DFT results

With optB88-vdW, we obtain for Ta2Se (P4/nmm) (+1.6% uniaxial strain along [100]) a density of states within about 0.2 eV of the Fermi energy of 0.637 states/eV per atom, a strain energy of 2.479 meV per atom and a uniaxial stress (tension positive) of 2.674 GPa.

With r2SCAN-L, we obtain for IrPt (Pmma) (remark: doubtful) a ⟨vF⟩ of 2.960 10⁵ m/s.